First-principles data

Q: What does HISS give for amorphous In$_2$O$_3$ with one O atom replaced by F (on a fourfold-coordinated O site with In neighbors at 2.17, 2.18, 2.29 and 2.37 Å in the defect-free host) (remark: a learned potential made the glass; not checked against measurements; one site in one model)?
A: The transition level ε(+/−) measured down from the CBM is -1.30 eV.

Q: What does HSE06 on r²SCAN geometries give for an O atom (bonded to 1 In, 1 Ga and 2 Zn; 2.99 Å from the defect) at an O vacancy holding one H (charge -1; as H on metal; the missing O was bonded to 2 In and 2 Zn; nearest metals Zn at 1.6 Å, Zn at 2.2 Å, In at 2.3 Å, In at 2.6 Å and Zn at 3.1 Å) in amorphous InGaZnO$_4$ (a-InGaZnO$_4$) (remark: such values missed their lab check; a learned potential made the glass; it may ionize in a larger cell; metals trap two of the electrons, and in HSE06 such forms are almost never as stable as charge +1; includes a lasting rearrangement of the glass)?
A: The ¹⁷O C_Q is -3.22 MHz.

Q: What does HSE06 give for the O-O pair (O$_\text{i}$–O$_\text{i}$) in β-gallium oxide (charge -1, spin 1/2, about Ci symmetry, nucleus: Ga with 4 O at 1.84 to 1.88 Å, 2.48 Å from the atom with the most spin, mean of 2 alike) (remark: this charge is never the stable one)?
A: The e²qQ/h for ⁶⁹Ga is -14.2 MHz, the quadrupolar asymmetry parameter η$_Q$ is 0.84, the atomic spin population (Voronoi partitioning) is 0.000 electrons, the l = 0 projected spin population in the atom's PAW sphere is -0.001 electrons, the PAW-sphere p spin population of the atom is -0.001 electrons and the d-orbital spin population in the atom's PAW sphere is 0.001 electrons.

Task: estimate the harmonic transition-state theory on r²SCAN+rVV10//rev-vdW-DF2 result for the reaction cyclo[C(CF3)CHC(CF3)OSiO]* → SiOC(CF3)(CHC(CF3)(O))* on Rh(111) (remark: the same calculation in rev-vdW-DF2 missed its lab check on barriers; the slab's lower magnetic state isn't used).
Answer: log10 k$_{fwd}$ (s⁻¹) at 200 °C 10.8, log10 k$_{fwd}$ (s⁻¹) at 300 °C 11.0, log10 k$_{fwd}$ (s⁻¹) at 400 °C 11.2 and log10 of the reverse rate coefficient in s⁻¹ at 300 °C 10.5

Q: What does transition-state theory on HSE06-D3(BJ)//r²SCAN+rVV10 give for the reaction [C7H17NO2Si]H* + Ru(EtCp)2 → [C7H17NO2Si]Ru(EtCp)* + EtCpH (Ru(EtCp)2 = bis(ethylcyclopentadienyl)ruthenium) at a full inhibitor layer of (3-aminopropyl)triethoxysilane (bound by APTES + H* → SiC7H18NO2* + C2H6O; 1.4 per nm²) on amorphous SiO$_2$ film surface with an areal OH density of 4.1/nm² (1.45 nm² surface unit cell, gas-phase pressure of 10 Pa) (remark: not checked against measurements; an unconfirmed saddle; one patch of a glass that a learned potential made; the slab has a lower form; with estimated vibrations)?
A: The log10 of the rate constant from the adsorbed state in s⁻¹ at 250 °C is -15.9.

Q: What does HSEsol give for the O-Li pair (ON–LiGa) in wurtzite gallium nitride (lowest-energy structure taken separately for each charge) (remark: not checked against measurements)?
A: The ΔV$_{rel}$ (q = -1, E$_F$ = E$_V$) is 0.2 Å^3, the Ω$_{rel}$ for q = -1 with E$_F$ at the conduction-band minimum is -5.6 Å^3, the strain derivative of the defect formation energy, dE_f/dε, for biaxial tension in the (001) plane, q = -1, E$_F$ at the VBM is 9 meV/%, the lowest slope of formation energy vs. tensile strain among defect orientations, uniaxial stress along [100], charge -1, Fermi level at the valence band maximum is 0 meV/% and the max ∂E$_{form}$/∂ε for [100] uniaxial stress, tension positive, maximum taken over orientations, charge state q = -1, ε$_F$ = VBM is 8 meV/%.

Q: What does r²SCAN on r²SCAN+rVV10 geometries give for one He atom in non-crystalline Al$_2$SiO$_5$ (most favorable site in one cell, center to nearest glass atom 2.5 Å before insertion, shortest contact after insertion 2.65 Å for He–O) (remark: not checked against measurements; a learned potential made the glass; bonds of the glass change; counted from a lower form of the glass)?
A: The dissolution energy (referenced to the free gas, negative if favorable) is 0.11 eV.

Q: What does LAK on r²SCAN geometries give for a 3C-SiC crystal (F-43m) with 1.8×10²¹ nitrogen atoms per cubic centimeter incorporated on 3.7% of its carbon sites (periodic neutral impurities, r2SCAN lattice of the undoped host, spin-orbit coupling neglected) (remark: the same calculation in HSE06 missed its lab check)?
A: The electron effective mass from the plasma frequency (undoped host, rigid bands, same n) is 0.388 m_0 and the unscreened Drude plasma frequency of the pure host with equivalent rigid-band electron doping is 2.52 eV.